Computed values

* Al4Nb (I4/m, #87): HSE06 mean atomic volume 16.1 Å3/atom
* Au3Pt2 (R-3m, #166), at 8 GPa: EAM (force field) mean atomic volume 16.5 Å3/atom
* Ga4P2AsSb (P3m1): SevenNet-l3i5 (machine-learned potential) mean atomic volume 23.5 Å3/atom
* ZnFeSr2O6 (Fm-3m, #225), at 9 GPa: TM mean atomic volume 11.1 Å3/atom